DFT results

According to r²SCAN, orthorhombic In2ZrY in Cmmm has a mean Bader charge on yttrium atoms of 1.30 e, a mean Bader charge on zirconium atoms of 0.85 e and a mean Bader charge on indium atoms of -1.08 e.
According to r²SCAN, orthorhombic NiTaSi in Pnma has a mean Bader charge on tantalum atoms of 1.21 e, a mean Bader charge on nickel atoms of -0.67 e and a mean Bader charge on silicon atoms of -0.55 e.
At the r2SCAN+U level, perovskite rubidium copper trifluoride in I4/mcm shows a mean Bader charge on rubidium atoms of 0.91 e, a mean Bader charge on copper atoms of 1.42 e and a mean Bader charge on fluorine atoms of -0.78 e.
According to r²SCAN, monoclinic Tl7SbH12 in Pm has a mean Bader charge on thallium atoms of 0.10 e, a mean Bader charge on antimony atoms of -0.58 e and a mean Bader charge on hydrogen atoms of -0.01 e.
According to r²SCAN, rhombohedral MgLi3Na3Cl8 in R-3m has a mean Bader charge on sodium atoms of 0.88 e, a mean Bader charge on lithium atoms of 0.92 e, a mean Bader charge on magnesium atoms of 1.74 e and a mean Bader charge on chlorine atoms of -0.89 e.
According to r2SCAN+rVV10, C15H7FO2 in P-1 has a mean Bader charge on carbon atoms of 0.16 e, a mean Bader charge on hydrogen atoms of 0.09 e, a mean Bader charge on oxygen atoms of -1.18 e and a mean Bader charge on fluorine atoms of -0.69 e.
According to r²SCAN, tetragonal AlZn2Mg in P4/mmm has a mean Bader charge on magnesium atoms of 1.58 e, a mean Bader charge on zinc atoms of -0.78 e and a mean Bader charge on aluminum atoms of -0.01 e.
According to r²SCAN, La2PtIn8 in P4/mmm has a mean Bader charge on lanthanum atoms of 1.24 e, a mean Bader charge on platinum atoms of -1.33 e and a mean Bader charge on indium atoms of -0.14 e.
According to r²SCAN, monoclinic ZrEuF7 in P2_1 has a mean Bader charge on europium atoms of 2.38 e, a mean Bader charge on zirconium atoms of 2.91 e and a mean Bader charge on fluorine atoms of -0.76 e.
According to r2SCAN+rVV10, monoclinic ScTlCl4 in P2/c has a mean Bader charge on thallium atoms of 0.79 e, a mean Bader charge on scandium atoms of 2.01 e and a mean Bader charge on chlorine atoms of -0.70 e.
According to r²SCAN, monoclinic KBS4O12Cl4 in Cc has a mean Bader charge on potassium atoms of 0.93 e, a mean Bader charge on boron atoms of 2.45 e, a mean Bader charge on sulfur atoms of 3.51 e, a mean Bader charge on chlorine atoms of -0.21 e and a mean Bader charge on oxygen atoms of -1.38 e.
At the r²SCAN level, tetragonal ZnRuZr6 in I4/mmm shows a mean Bader charge on zirconium atoms of 0.54 e, a mean Bader charge on ruthenium atoms of -1.97 e and a mean Bader charge on zinc atoms of -1.00 e.
At the r2SCAN+rVV10 level, Ba3AgPuS6 in R-3c shows a mean Bader charge on silver atoms of 0.47 e, a mean Bader charge on barium atoms of 1.49 e, a mean Bader charge on plutonium atoms of 1.90 e and a mean Bader charge on sulfur atoms of -1.14 e.
According to r²SCAN, ZrFeGe2 in Pbam has a mean Bader charge on zirconium atoms of 1.45 e, a mean Bader charge on iron atoms of 0.09 e and a mean Bader charge on germanium atoms of -0.77 e.
According to r²SCAN, rhombohedral AgRu3Sc4 in R-3m has a mean Bader charge on scandium atoms of 1.51 e, a mean Bader charge on ruthenium atoms of -1.60 e and a mean Bader charge on silver atoms of -1.21 e.
According to r2SCAN+rVV10, monoclinic ordered CaBr0.5Cl1.5 in C2/m has a mean Bader charge on calcium atoms of 1.59 e, a mean Bader charge on bromine atoms of -0.77 e and a mean Bader charge on chlorine atoms of -0.81 e.